Calculated properties

Crystal  Symmetry  Case  Functional  Remark  Near-Fermi-level density of states (DOS, window half-width ≈ 0.2 eV) [states/eV per atom]
(0001) hexagonal Ca3WN3 surface  No. 176  12.5 Å film  r2SCAN meta-GGA  doubtful  0.274
(110) monoclinic La3Ag4Sn2Ge2 surface  No. 12  6.5 Å film  r2SCAN+SOC  -  0.745